DFT results

Si: silicon with 1 C, 1 O and 2 Si added, structure ed0d9a
functional: PBEsol
energy from the start: 0.84 eV